With DFT-r2SCAN, we obtain for RhPS (space group P213) (remark: signs depend on the cell's orientation) a SHG coefficient d14 of -4.63 pm/V. With DFT-r2SCAN, we obtain for TiAuGa (space group F-43m) (remark: signs depend on the cell's orientation) a SHG coefficient d14 of -11.7 pm/V.